## AuCu3-type LaPd₃, (111) surface plane, 12.2 Å thick layer
PBE results
avg. NN distance r_NN: 2.927 angstrom
vertical distance between the film's topmost and bottommost nuclei: 10.02 angstrom
minimum interatomic distance: 2.894 angstrom

## alpha-cobalt (space group P6₃/mmc), (0001) surface plane, 13.9 Å thick layer
PBEsol results
avg. NN distance r_NN: 2.406 angstrom
vertical distance between the film's topmost and bottommost nuclei: 11.81 angstrom
minimum interatomic distance: 2.390 angstrom

## VTaNbC₃ (space group Imm2), (010) surface plane, 8.7 Å thick layer
PBEsol results
avg. NN distance r_NN: 2.076 angstrom
vertical distance between the film's topmost and bottommost nuclei: 6.649 angstrom
minimum interatomic distance: 1.964 angstrom

## zirconium oxide, (100) thin film, approx. thickness 7 Å, Se instead of the outermost O
PBE results
avg. NN distance r_NN: 2.178 angstrom
distance between the outermost atomic planes: 8.219 angstrom
nearest-neighbor distance between a substituted site and the rest of the film: 2.575 angstrom

## PtAu (space group R3̄m), (101̄0) surface plane, 4.1 Å thick layer
PBEsol results
avg. NN distance r_NN: 2.688 angstrom
vertical distance between the film's topmost and bottommost nuclei: 2.670 angstrom
minimum interatomic distance: 2.632 angstrom

## GaS (space group P63mc), sheet, 1 layer
PBE+D3(BJ) results
avg. NN distance r_NN: 2.344 angstrom
distance between the outermost atomic planes: 4.635 angstrom
lattice constant a: 3.591 angstrom

## AuCdSb (space group F-43m), (110) surface, 4.7 Å film
PBE results
avg. NN distance r_NN: 2.771 angstrom
vertical distance between the film's topmost and bottommost nuclei: 2.587 angstrom
minimum interatomic distance: 2.748 angstrom

## aluminium tantalate (space group C2/m), (001) surface plane, 6.1 Å thick layer
PBEsol results
avg. NN distance r_NN: 1.864 angstrom
vertical distance between the film's topmost and bottommost nuclei: 4.599 angstrom
minimum interatomic distance: 1.795 angstrom

## Pt2Sn3 (space group P63/mmc), (0001) surface, 6.5 Å film
PBEsol results
avg. NN distance r_NN: 2.696 angstrom
vertical distance between the film's topmost and bottommost nuclei: 4.422 angstrom
minimum interatomic distance: 2.656 angstrom

## NiSi2 (space group Fm-3m), (111) surface, 9.3 Å film
PBEsol results
avg. NN distance r_NN: 2.306 angstrom
vertical distance between the film's topmost and bottommost nuclei: 7.513 angstrom
minimum interatomic distance: 2.295 angstrom

## LuInO₃ (space group R3̄), (0001) surface plane, 9.8 Å thick layer
r2SCAN results
avg. NN distance r_NN: 2.117 angstrom
vertical distance between the film's topmost and bottommost nuclei: 8.384 angstrom
minimum interatomic distance: 2.034 angstrom

## 2H-LiNbS₂, (112̄0) surface plane, 6.7 Å thick layer
PBE results
avg. NN distance r_NN: 2.428 angstrom
vertical distance between the film's topmost and bottommost nuclei: 5.307 angstrom
minimum interatomic distance: 2.380 angstrom

## Pb₂SnGeS₄ (space group Pm), two-dimensional structure, 2L
rev-vdW-DF2 results
avg. NN distance r_NN: 2.601 angstrom
distance between the outermost atomic planes: 19.85 angstrom
average interlayer distance d: 11.34 angstrom

## GeSiC (space group P3m1), (11-20) surface, 6.6 Å film
PBEsol results
avg. NN distance r_NN: 1.958 angstrom
vertical distance between the film's topmost and bottommost nuclei: 6.693 angstrom
minimum interatomic distance: 1.818 angstrom

## TiNiSi₂ (space group Pmmn), (100) surface plane, 7.7 Å thick layer
PBEsol results
avg. NN distance r_NN: 2.330 angstrom
vertical distance between the film's topmost and bottommost nuclei: 6.120 angstrom
minimum interatomic distance: 2.241 angstrom

## HfTi₃N₂ (space group Amm2), (010) surface plane, 13.9 Å thick layer
PBEsol results
avg. NN distance r_NN: 2.070 angstrom
vertical distance between the film's topmost and bottommost nuclei: 12.93 angstrom
minimum interatomic distance: 1.993 angstrom

## IrCoSi2 (space group P21), (001) surface, 13.9 Å film
PBE results
avg. NN distance r_NN: 2.364 angstrom
vertical distance between the film's topmost and bottommost nuclei: 12.20 angstrom
minimum interatomic distance: 2.298 angstrom

## Hf₃CN₂ (space group P3̄m1), (101̄0) surface plane, 11.2 Å thick layer
PBE results
avg. NN distance r_NN: 2.172 angstrom
vertical distance between the film's topmost and bottommost nuclei: 9.906 angstrom
minimum interatomic distance: 2.016 angstrom

## Cd₂SeTe (space group P3m1), (112̄0) surface plane, 8.9 Å thick layer
PBEsol results
avg. NN distance r_NN: 2.633 angstrom
vertical distance between the film's topmost and bottommost nuclei: 7.434 angstrom
minimum interatomic distance: 2.563 angstrom

## NbWO₄, (100) thin film, thickness ≈ 11 Å, indexed as {110} in the underlying tetragonal cell, S substituted for the outermost O
PBE results
avg. NN distance r_NN: 2.047 angstrom
distance between the outermost atomic planes: 11.26 angstrom
nearest-neighbor distance between a substituted site and the rest of the film: 2.410 angstrom

## Ti₂AuCu (space group P4mm), (110) surface plane, 6.8 Å thick layer
PBEsol results
avg. NN distance r_NN: 2.596 angstrom
vertical distance between the film's topmost and bottommost nuclei: 4.574 angstrom
minimum interatomic distance: 2.489 angstrom

## Nb₂AsP (space group Imm2), (010) surface plane, 5.1 Å thick layer
PBEsol results
avg. NN distance r_NN: 2.497 angstrom
vertical distance between the film's topmost and bottommost nuclei: 3.403 angstrom
minimum interatomic distance: 2.443 angstrom

## ZrMoIr2Si2 (space group Pmc21), (010) surface, 21.7 Å film
PBEsol results
avg. NN distance r_NN: 2.468 angstrom
vertical distance between the film's topmost and bottommost nuclei: 20.41 angstrom
minimum interatomic distance: 2.329 angstrom

## β-tin-type indium(III) antimonide, (100) surface plane, 8.7 Å thick layer
PBEsol results
avg. NN distance r_NN: 2.981 angstrom
vertical distance between the film's topmost and bottommost nuclei: 6.081 angstrom
minimum interatomic distance: 2.939 angstrom

## gallium bismuthide, (110) thin film, approx. thickness 11 Å, As instead of the outermost Bi
PBEsol results
avg. NN distance r_NN: 2.592 angstrom
distance between the outermost atomic planes: 8.745 angstrom
nearest-neighbor distance between a substituted site and the rest of the film: 2.452 angstrom

## ZrTiGe₂Si₂ (space group C2), (100) surface plane, 8.7 Å thick layer
r2SCAN results
avg. NN distance r_NN: 2.567 angstrom
vertical distance between the film's topmost and bottommost nuclei: 6.772 angstrom
minimum interatomic distance: 2.477 angstrom

## zirconium titanate (space group C2/m), (100) surface plane, 6.1 Å thick layer
PBEsol results
avg. NN distance r_NN: 1.893 angstrom
vertical distance between the film's topmost and bottommost nuclei: 4.352 angstrom
minimum interatomic distance: 1.773 angstrom

## W₂S₃Se (space group C2/m), two-dimensional structure, 1 ML
PBE+D3(BJ) results
avg. NN distance r_NN: 2.429 angstrom
distance between the outermost atomic planes: 3.312 angstrom
lattice constant a: 3.190 angstrom
b-axis length: 5.520 angstrom

## Sn2GeTe2Se4, sheet
PBE results
avg. NN distance r_NN: 2.724 angstrom
distance between the outermost atomic planes: 3.752 angstrom
lattice constant a: 3.751 angstrom
b-axis length: 20.55 angstrom
average distance d_avg from Se to the 3 nearest atoms: 2.695 angstrom
average distance d_avg from Te to the 3 nearest atoms: 2.940 angstrom

## PdSb2 (space group Pa-3), (001) surface, 12.9 Å film
PBEsol results
avg. NN distance r_NN: 2.617 angstrom
vertical distance between the film's topmost and bottommost nuclei: 10.90 angstrom
minimum interatomic distance: 2.594 angstrom

## titanium orthosilicate (space group Cmmm), (100) surface plane, 9.5 Å thick layer
PBE results
avg. NN distance r_NN: 1.791 angstrom
vertical distance between the film's topmost and bottommost nuclei: 8.780 angstrom
minimum interatomic distance: 1.699 angstrom

## niobium subcarbide (space group P3̄m1), (112̄0) surface plane, 6.3 Å thick layer
PBE results
avg. NN distance r_NN: 2.109 angstrom
vertical distance between the film's topmost and bottommost nuclei: 4.564 angstrom
minimum interatomic distance: 2.069 angstrom